[hybrid DFT (HSE06)] 4H-SiC, Si_C–F_C, most stable configuration of each charge state (remark: not checked against measurements): relaxation volume for q = +1, EF at the VBM = 18.3 Å^3, ΔV_rel (q = +1, EF = EC) = 18.6 Å^3, ∂E^f/∂ε_biax, (001) plane, tensile ε > 0, q = +1, EF = VBM = -442 meV/%, minimum ∂E_form/∂ε over orientations, uniaxial tension along [100] with lateral relaxation, charge state +1, Fermi level at Ev = -277 meV/%, strain coefficient of the formation energy (tension positive) for uniaxial loading along [100] with free lateral relaxation, most positive over orientations, charge +1, Fermi level at EV = -3 meV/%
[hybrid DFT (HSE06)] ZrHfO₄ [Pc, no. 7], Y_Hf–Mg_Hf, ordered alloy, ground-state structure in each charge state (remark: not checked against measurements): relaxation volume for q = -1, EF at the VBM = 7.3 Å^3, ΔV_rel (q = -1, EF = EC) = 5.6 Å^3, ∂E^f/∂ε_biax, (001) plane, tensile ε > 0, q = -1, EF = VBM = -50 meV/%, formation energy change per unit tensile strain under [100] uniaxial stress, q = -1, EF at the valence band maximum = 68 meV/%
[DFT (r2SCAN)] rhombohedral AlLaO₃, Fᵢ center, at the global minimum of its migration energy profile (remark: rough, as the host's stress is far from linear; depends on the cell's size; a rival form or path lies close; not checked against measurements): relaxation volume for q = +1, EF at the VBM = 13.8 Å^3, ΔV_rel (q = +1, EF = EC) = 12.8 Å^3
[HSEsol] alpha-quartz SiO₂ [P3₂21, no. 154], Mg_Si–As_Si, most stable configuration of each charge state (remark: not checked against measurements): relaxation volume ΔV_rel of the 0 charge state = 21.3 Å^3
[DFT (r2SCAN)] cubic Y2O3 [Ia-3], Ge on Y's site next to Ge on Y's site, in its lowest form at each charge (remark: not checked against measurements): relaxation volume ΔV_rel of the 0 charge state = -5.9 Å^3, minimum dE_f/dε over defect orientations for biaxial tensile strain in the (001) plane, charge state 0 = 26 meV/%, largest (most positive or least negative) strain derivative of the formation energy among defect orientations, (001) biaxial tension, q = 0 = 75 meV/%, strain derivative of the defect formation energy for uniaxial stress along [110] (tensile strain positive), charge state 0, minimum over defect orientations = -5 meV/%, strain derivative of the defect formation energy for uniaxial stress along [110] (tensile strain positive), charge state 0, maximum over defect orientations = 55 meV/%
[DFT (r2SCAN)] cubic Sc₂O₃, Snᵢ center, at the global minimum of its migration energy profile (remark: a rival form or path lies close; not checked against measurements): relaxation volume for q = +4, EF at the VBM = 15.9 Å^3, ΔV_rel (q = +4, EF = EC) = 21.1 Å^3
[hybrid DFT (HSE06)] monoclinic HfO₂ [P2₁/c, no. 14], Wᵢ center, most stable configuration of each charge state (remark: not checked against measurements): relaxation volume for q = +1, EF at the VBM = 15.9 Å^3, ΔV_rel (q = +1, EF = EC) = 16.0 Å^3
[DFT (r2SCAN)] monoclinic Ga₂O₃, S_O–N_O, most stable configuration of each charge state (remark: not checked against measurements): relaxation volume for q = +1, EF at the VBM = 12.5 Å^3, ΔV_rel (q = +1, EF = EC) = 19.7 Å^3, ∂E^f/∂ε_biax, (001) plane, tensile ε > 0, q = +1, EF = VBM = -318 meV/%, formation energy change per unit tensile strain under [100] uniaxial stress, q = +1, EF at the valence band maximum = -108 meV/%
[HSEsol] wurtzite GaN [P6₃mc, no. 186], Nb_Ga center, most stable configuration of each charge state (remark: not checked against measurements): relaxation volume for q = +1, EF at the VBM = 5.8 Å^3, ΔV_rel (q = +1, EF = EC) = 11.6 Å^3, ∂E^f/∂ε_biax, (001) plane, tensile ε > 0, q = +1, EF = VBM = -190 meV/%, minimum ∂E_form/∂ε over orientations, uniaxial tension along [100] with lateral relaxation, charge state +1, Fermi level at Ev = -68 meV/%, strain coefficient of the formation energy (tension positive) for uniaxial loading along [100] with free lateral relaxation, most positive over orientations, charge +1, Fermi level at EV = -55 meV/%
[DD-r2SCAN] α-Ge, N_Ge–N_Ge, most stable configuration of each charge state: relaxation volume ΔV_rel of the 0 charge state = -37.9 Å^3, strain derivative of the formation energy in charge state 0 under tensile biaxial strain in the (001) plane = 227 meV/%, strain derivative of the defect formation energy for uniaxial stress along [110] (tensile strain positive), charge state 0, minimum over defect orientations = 11 meV/%, strain derivative of the defect formation energy for uniaxial stress along [110] (tensile strain positive), charge state 0, maximum over defect orientations = 211 meV/%
[hybrid DFT (HSE06)] hafnon (HfSiO₄), Y_Hf–Y_Hf, most stable configuration of each charge state (remark: the pair may not be bound; not checked against measurements): relaxation volume for q = -2, EF at the VBM = 18.7 Å^3, ΔV_rel (q = -2, EF = EC) = 10.8 Å^3, ∂E^f/∂ε_biax, (001) plane, tensile ε > 0, q = -2, EF = VBM = -349 meV/%, minimum ∂E_form/∂ε over orientations, uniaxial tension along [100] with lateral relaxation, charge state -2, Fermi level at Ev = -167 meV/%, strain coefficient of the formation energy (tension positive) for uniaxial loading along [100] with free lateral relaxation, most positive over orientations, charge -2, Fermi level at EV = -165 meV/%
[DD-r2SCAN] theta-Al₂O₃, Mg_Al–Hf_Al, most stable configuration of each charge state (remark: not checked against measurements): relaxation volume for q = -1, EF at the VBM = 16.8 Å^3, ΔV_rel (q = -1, EF = EC) = 9.6 Å^3
[DD-r2SCAN] wurtzite ZnO, Pd_Zn center, most stable configuration of each charge state (remark: not checked against measurements): relaxation volume ΔV_rel of the 0 charge state = 5.3 Å^3, strain derivative of the formation energy in charge state 0 under tensile biaxial strain in the (001) plane = -95 meV/%, strain derivative of the defect formation energy for uniaxial stress along [100] (tensile strain positive), charge state 0, minimum over defect orientations = -58 meV/%, strain derivative of the defect formation energy for uniaxial stress along [100] (tensile strain positive), charge state 0, maximum over defect orientations = -10 meV/%
[DFT (r2SCAN)] c-Si, Oᵢ–Au_Si, most stable configuration of each charge state: relaxation volume ΔV_rel of the 0 charge state = 13.5 Å^3, minimum dE_f/dε over defect orientations for biaxial tensile strain in the (001) plane, charge state 0 = -160 meV/%, largest (most positive or least negative) strain derivative of the formation energy among defect orientations, (001) biaxial tension, q = 0 = 9 meV/%, strain derivative of the defect formation energy for uniaxial stress along [110] (tensile strain positive), charge state 0, minimum over defect orientations = -140 meV/%, strain derivative of the defect formation energy for uniaxial stress along [110] (tensile strain positive), charge state 0, maximum over defect orientations = 7 meV/%
[DD-r2SCAN] wurtzite AlN [P63mc], Hf on Al's site next to a vacancy of N, in its lowest form at each charge (remark: not checked against measurements): relaxation volume for q = -1, EF at the VBM = 7.1 Å^3, ΔV_rel (q = -1, EF = EC) = 0.1 Å^3, ∂E^f/∂ε_biax, (001) plane, tensile ε > 0, q = -1, EF = VBM = -246 meV/%, minimum ∂E_form/∂ε over orientations, uniaxial tension along [100] with lateral relaxation, charge state -1, Fermi level at Ev = -126 meV/%, strain coefficient of the formation energy (tension positive) for uniaxial loading along [100] with free lateral relaxation, most positive over orientations, charge -1, Fermi level at EV = -69 meV/%
[hybrid DFT (HSE06)] β-Si3N4 [P63/m], Ge on Si's site next to a vacancy of N, in its lowest form at each charge (remark: not checked against measurements): relaxation volume for q = +1, EF at the VBM = 1.8 Å^3, ΔV_rel (q = +1, EF = EC) = 4.0 Å^3, ∂E^f/∂ε_biax, (001) plane, tensile ε > 0, q = +1, EF = VBM = -195 meV/%, minimum ∂E_form/∂ε over orientations, uniaxial tension along [100] with lateral relaxation, charge state +1, Fermi level at Ev = -124 meV/%, strain coefficient of the formation energy (tension positive) for uniaxial loading along [100] with free lateral relaxation, most positive over orientations, charge +1, Fermi level at EV = 40 meV/%